Q: What does BEEF-vdW give for ZnHg2Se2Te (P1) (remark: doubtful: it includes the strain energy of another functional's geometry)?
A: The ΔH_mix relative to Hg3Se2Te (P31m) and Zn3Se2Te (P31m) is 5.925 meV atom⁻¹.